First-principles data

In3AlGaAsSb4 (space group Cm); DFT-LDA; E_mix (ref. In3Al2AsSb4 and In3Ga2AsSb4, both Cm) -6.109 meV atom⁻¹